First-principles data

At the HSE06 level, Cu$_3$VSe$_2$S$_2$ (Cmm2, #35) shows a high-frequency dielectric constant of 6.38, a refractive index of 2.53, a birefringence of 0.053, an electronic zero-frequency reflectivity R(0) of 0.187 and a clamped-ion polarisability of 25.2 Å³ per formula unit.